Cd2TeSe (P-4m2, tetragonal) by r2SCAN's bands fitted to HSE06's (with spin-orbit coupling) -> Eg of the adopted band structure in HSE06 with spin-orbit interaction 1.11 eV
CdAlSbSe (I212121), temperature: 600, bands: hse06, carriers: holes, doping: 19 by r2SCAN's bands fitted to HSE06's (with spin-orbit coupling) -> Eg of the adopted band structure in HSE06 with spin-orbit interaction 1.18 eV
ScBiSr2O6 (P21/c, monoclinic) by r2SCAN's bands fitted to HSE06's (with spin-orbit coupling) -> Eg of the adopted band structure in HSE06 with spin-orbit interaction 3.79 eV
Ga2Na2GeS6 (Fdd2, orthorhombic) by r2SCAN's bands fitted to HSE06's (with spin-orbit coupling) -> Eg of the adopted band structure in HSE06 with spin-orbit interaction 3.89 eV
ZnCu2SiSe2S2 (P1, triclinic), temperature: 600, bands: hse06, carriers: holes, doping: 19 by r2SCAN's bands fitted to HSE06's (with spin-orbit coupling) -> Eg of the adopted band structure in HSE06 with spin-orbit interaction 2.39 eV
SnCdAg2Te4 (I-4, tetragonal), temperature: 900, bands: hse06, carriers: electrons, doping: 19 by r2SCAN's bands fitted to HSE06's (with spin-orbit coupling) -> Eg of the adopted band structure in HSE06 with spin-orbit interaction 0.55 eV
In2S3 (R-3c, rhombohedral), temperature: 300, bands: hse06, carriers: holes, doping: 19 by r2SCAN's bands fitted to HSE06's (with spin-orbit coupling) -> Eg of the adopted band structure in HSE06 with spin-orbit interaction 1.47 eV
Cu2PbO2 (C2/c, monoclinic), temperature: 600, bands: hse06, carriers: holes, doping: 19 by r2SCAN's bands fitted to HSE06's (with spin-orbit coupling) -> Eg of the adopted band structure in HSE06 with spin-orbit interaction 1.57 eV
MgSc2Te4 (Fd-3m) by r2SCAN's bands fitted to HSE06's (with spin-orbit coupling) -> Eg of the adopted band structure in HSE06 with spin-orbit interaction 0.81 eV
In5CuSe4S4 (P-42m, tetragonal) by r2SCAN's bands fitted to HSE06's (with spin-orbit coupling) -> Eg of the adopted band structure in HSE06 with spin-orbit interaction 1.42 eV
KSi (I41/acd) by r2SCAN's bands fitted to HSE06's (with spin-orbit coupling) -> Eg of the adopted band structure in HSE06 with spin-orbit interaction 1.76 eV
Sr3As4 (Fdd2, orthorhombic) by r2SCAN's bands fitted to HSE06's (with spin-orbit coupling) -> Eg of the adopted band structure in HSE06 with spin-orbit interaction 1.15 eV
LiCuIn2Te4 (I-4) by r2SCAN's bands fitted to HSE06's (with spin-orbit coupling) -> Eg of the adopted band structure in HSE06 with spin-orbit interaction 1.54 eV
NiNaIO6 (P312, trigonal) by r2SCAN's bands fitted to HSE06's (with spin-orbit coupling) -> Eg of the adopted band structure in HSE06 with spin-orbit interaction 3.18 eV
stannite-type SnZnAg2S4 by r2SCAN's bands fitted to HSE06's (with spin-orbit coupling) -> Eg of the adopted band structure in HSE06 with spin-orbit interaction 1.35 eV
BeZn3S4 (R3m, rhombohedral) by r2SCAN's bands fitted to HSE06's (with spin-orbit coupling) -> Eg of the adopted band structure in HSE06 with spin-orbit interaction 3.85 eV
AlBi3S6 (P21/m, monoclinic), temperature: 600, bands: hse06, carriers: holes, doping: 19 by r2SCAN's bands fitted to HSE06's (with spin-orbit coupling) -> Eg of the adopted band structure in HSE06 with spin-orbit interaction 1.29 eV
GaY3O6 (Cmc21, orthorhombic) by r2SCAN's bands fitted to HSE06's (with spin-orbit coupling) -> Eg of the adopted band structure in HSE06 with spin-orbit interaction 5.48 eV
Sc2SnTe4 (Pnma), temperature: 300, bands: hse06, carriers: holes, doping: 19 by r2SCAN's bands fitted to HSE06's (with spin-orbit coupling) -> Eg of the adopted band structure in HSE06 with spin-orbit interaction 0.89 eV
SnZrSe4 (P-3m1, trigonal), temperature: 900, bands: hse06, carriers: electrons, doping: 19 by r2SCAN's bands fitted to HSE06's (with spin-orbit coupling) -> Eg of the adopted band structure in HSE06 with spin-orbit interaction 0.89 eV
FeAsTe (P21/c, monoclinic) by r2SCAN's bands fitted to HSE06's (with spin-orbit coupling) -> Eg of the adopted band structure in HSE06 with spin-orbit interaction 1.48 eV
Hg2GeSe4 (I-4, tetragonal) by r2SCAN's bands fitted to HSE06's (with spin-orbit coupling) -> Eg of the adopted band structure in HSE06 with spin-orbit interaction 1.13 eV
LiGaSe2 (Pna21) by r2SCAN's bands fitted to HSE06's (with spin-orbit coupling) -> Eg of the adopted band structure in HSE06 with spin-orbit interaction 3.15 eV
rocksalt BaPo by r2SCAN's bands fitted to HSE06's (with spin-orbit coupling) -> Eg of the adopted band structure in HSE06 with spin-orbit interaction 1.31 eV